Simulation summary

DFT-PBEsol gives intermetallic Ag4Cu [#139] a density of states within about 0.4 eV of the Fermi level of 0.254 states/eV per atom. optPBE-vdW gives a Cu_{Mn} center (4-fold site) in manganese nickel sulfide Mn5NiS8 [#119] (1 in every 10 substituted) a density of states within about 0.4 eV of the Fermi level of 0.521 states/eV per atom, a spin polarisation near the Fermi level of -36.19 %, a net spin moment of the cell of 15.59 μB and a largest spin moment on one atom of 3.222 μB. HSEsol gives Ni4Cu3Al [Pmm2] a density of states within about 0.4 eV of the Fermi level of 0.467 states/eV per atom. r²SCAN+SOC predicts that a neutral Vac_{Sc} center (site 4 of 5) in intermetallic Sc12GaAl3 [#123] (32-atom supercell) has a density of states within about 0.4 eV of the Fermi level of 1.228 states/eV per atom. hybrid DFT (HSE06) gives intermetallic NbW5Mo2 [#12] a density of states within about 0.4 eV of the Fermi level of 0.350 states/eV per atom. r²SCAN+SOC gives Br substituting for S in Sc4As2SeS [P2/m] (1 in 4) a density of states within about 0.4 eV of the Fermi level of 0.430 states/eV per atom. rVV10 predicts that Sb substituting for S (site 6 of 6) in TaWS3Se [Pm] (1 in 12) has a density of states within about 0.4 eV of the Fermi level of 0.506 states/eV per atom. hybrid DFT (HSE06) predicts that a Sb_{Co} center in Co3N (tricobalt nitride) [#182] (1 in every 18 substituted) has a density of states within about 0.4 eV of the Fermi level of 0.138 states/eV per atom, a spin polarisation near the Fermi level of 16.17 %, a net spin moment of the cell of 36 μB and a largest spin moment on one atom of 2.297 μB.